Calculated properties

Formula & Case & Theory & Result \\
\hline
RhCl₃ + HBr → RhBrCl₂ + HCl protolysis transition state in the gas phase & singlet-state reaction & ωB97X-D3(BJ) & distance between the Rh and Cl atoms of the bond being broken 2.24 angstrom; order of the breaking rhodium-chlorine bond from Mayer analysis 0.78; distance between the H and Br atoms of the bond being broken 1.99 angstrom; order of the breaking hydrogen-bromine bond from Mayer analysis 0.24; d(Rh–Br) of the forming bond 2.46 angstrom; Mayer's bond order for the nascent rhodium-bromine bond 0.76 \\
gas-phase ligand-exchange intermediate (reactants RhCl(CO)₂ + SiF₄, products RhF(CO)₂ + SiClF₃) & singlet, with both the reactant and the product bonds & ωB97X-D3(BJ) & Rh–Cl distance (bond broken in the reaction) 2.34 angstrom; MBO of the Rh–Cl bond that breaks in the reaction 0.52; Si–F distance (bond broken in the reaction) 1.77 angstrom; MBO of the Si–F bond that breaks in the reaction 0.72; r_Rh–F (bond formed during the reaction) 2.07 angstrom; Mayer bond order of the Rh–F bond formed in the reaction 0.24 \\
product complex of the vapor-phase ligand redistribution RhCl(PF₃)₂ + SiH₂I₂ → RhI(PF₃)₂ + SiH₂ClI & in the singlet electronic state & ωB97X-D3(BJ) & Rh–Cl distance (bond broken in the reaction) 3.65 angstrom; MBO of the Rh–Cl bond that breaks in the reaction 0.00; Si–I distance (bond broken in the reaction) 3.34 angstrom; MBO of the Si–I bond that breaks in the reaction 0.09; r_Rh–I (bond formed during the reaction) 2.58 angstrom; Mayer bond order of the Rh–I bond formed in the reaction 0.91 \\
product complex of the vapor-phase ligand redistribution RhCl₃ + GeH₄ → RhHCl₂ + GeH₃Cl & in the singlet electronic state & ωB97X-D3(BJ) & Rh–Cl distance (bond broken in the reaction) 2.50 angstrom; MBO of the Rh–Cl bond that breaks in the reaction 0.42; Ge–H distance (bond broken in the reaction) 2.70 angstrom; MBO of the Ge–H bond that breaks in the reaction 0.00; r_Rh–H (bond formed during the reaction) 1.49 angstrom; Mayer bond order of the Rh–H bond formed in the reaction 0.93 \\
reactant-side complex in the gas-phase protolytic ligand exchange RhCl₃ + (CH₃)₃CNH₂ → Rh((CH₃)₃CNH)Cl₂ + HCl & in the singlet electronic state & ωB97X-D3(BJ) & Rh–Cl distance (bond broken in the reaction) 2.30 angstrom; MBO of the Rh–Cl bond that breaks in the reaction 0.86; H–N distance (bond broken in the reaction) 1.02 angstrom; MBO of the H–N bond that breaks in the reaction 0.91; r_Rh–N (bond formed during the reaction) 1.95 angstrom; Mayer bond order of the Rh–N bond formed in the reaction 0.80 \\
RhCl₃ + H₂O₂ → Rh(OOH)Cl₂ + HCl protolysis transition state in the gas phase & singlet-state reaction & ωB97X-D3(BJ) & distance between the Rh and Cl atoms of the bond being broken 2.40 angstrom; order of the breaking rhodium-chlorine bond from Mayer analysis 0.62; distance between the H and O atoms of the bond being broken 1.24 angstrom; order of the breaking hydrogen-oxygen bond from Mayer analysis 0.43; d(Rh–O) of the forming bond 1.93 angstrom; Mayer's bond order for the nascent rhodium-oxygen bond 0.95 \\